First-principles data

Crystal; Symmetry; Theory; Result
Ti₈C₄ON₃; R3̄m, No. 166; r²SCAN; resistivity–mean free path product along the worst axis 13.6 ×10⁻¹⁶ Ω m²
Y-Ir-Pd-Ga compound Y₂Ir₃PdGa₄; P4̄m2, No. 115; r²SCAN; resistivity–mean free path product along the worst axis 27.3 ×10⁻¹⁶ Ω m²
Ca-La-Co-Ga compound CaLa₂Co₄Ga₂; C2/m, No. 12; r²SCAN; "resistivity–mean free path product along the worst axis 48.1 ×10⁻¹⁶ Ω m²; transport spin polarization 74 %"
dimolybdenum nitride; Pbcn, No. 60; r²SCAN; resistivity–mean free path product along the worst axis 17.3 ×10⁻¹⁶ Ω m²
Zr₆Bi₂P (zirconium bismuth phosphide); P6̄2m, No. 189; r²SCAN; resistivity–mean free path product along the worst axis 35.3 ×10⁻¹⁶ Ω m²
Ca₂Co₂GaC (calcium cobalt gallium carbide); Immm, No. 71; r²SCAN; resistivity–mean free path product along the worst axis 182 ×10⁻¹⁶ Ω m²
scandium monobismuthide; P6₃/mmc, No. 194; r²SCAN+rVV10; resistivity–mean free path product along the worst axis 66.0 ×10⁻¹⁶ Ω m²
Co-Rh-Ir compound Co₂Rh₄Ir₃; C2/m, No. 12; r²SCAN; resistivity–mean free path product along the worst axis 12.9 ×10⁻¹⁶ Ω m²